{"compound": "Sc2IrO6", "space_group": "P42/mnm", "method": "r²SCAN", "volume [Å3/atom]": 11.7}
{"compound": "TaCoNi2", "space_group": "I-4m2, no. 119", "method": "r²SCAN", "volume [Å3/atom]": 11.9}